Simulation summary

We ran DFT-r2SCAN on LiMgPO4 [Pnma] and found that its avg. Bader charge (Li) is 0.91 e, its avg. Bader charge (Mg) is 1.78 e, its avg. Bader charge (P) is 3.87 e and its avg. Bader charge (O) is -1.64 e.
We ran r2SCAN+rVV10 on LiGa3I4 [#139] and found that its avg. Bader charge (Li) is 0.92 e, its avg. Bader charge (Ga) is 0.54 e and its avg. Bader charge (I) is -0.64 e.
We ran DFT-r2SCAN on K2Pd3Tl [#166] and found that its avg. Bader charge (K) is 0.71 e, its avg. Bader charge (Pd) is -0.49 e and its avg. Bader charge (Tl) is 0.04 e.
We ran DFT-r2SCAN on ZrAl7 [#225] and found that its avg. Bader charge (Zr) is 0.86 e and its avg. Bader charge (Al) is -0.12 e.
We ran DFT-r2SCAN on CaPdCu4 [F-43m] and found that its avg. Bader charge (Ca) is 1.34 e, its avg. Bader charge (Pd) is -0.61 e and its avg. Bader charge (Cu) is -0.18 e.
When Zr2NiIr [Amm2] is calculated with DFT-r2SCAN, the avg. Bader charge (Zr) is 1.59 e, the avg. Bader charge (Ni) is -1.19 e and the avg. Bader charge (Ir) is -1.99 e.
When PoBr [#12] is calculated with r2SCAN+rVV10, the avg. Bader charge (Po) is 0.49 e and the avg. Bader charge (Br) is -0.49 e.
When SrAg8Ga4 [#139] is calculated with DFT-r2SCAN, the avg. Bader charge (Sr) is 1.40 e, the avg. Bader charge (Ag) is -0.21 e and the avg. Bader charge (Ga) is 0.07 e.